Sc2Co3Si4 (No. 64) was studied in r²SCAN, where its average Sc Bader charge equals 1.54 e, its average Co Bader charge equals -0.76 e and its average Si Bader charge equals -0.20 e.